Calculated properties

Within DFT-PBEsol, c-hafnium oxide is found to have a total energy with respect to the Pca21 structure of 41.00 meV per atom.